DFT results

ωB97M-V//r2SCAN+rVV10 run on octafluorocyclobutane adsorbed on α-cristobalite SiO2(101) with 4.9 single silanols per nm², coverage 0.61 per nm², intact (remark: the same calculation in r2SCAN+rVV10 missed its lab check) finished: electronic adsorption energy ΔE_ads, exothermic negative = -0.44 eV